Simulation summary

At the DFT (r2SCAN) level, rhombohedral FeV(BO3)2 [R-3, #148] (start: r²SCAN) shows a r²SCAN bandgap before the G₀W₀ correction of 0.34 eV.